First-principles data

A (110)-oriented surface of lanthanum platinum germanide LaPtGe (I4_1md) was studied in r²SCAN+rVV10, where its surface energy equals 1.30 J/m². The (10-10) surface of Ag5Au3Sn4O12 (P-62m) was studied in r2SCAN meta-GGA, where its surface energy equals 0.93 J/m².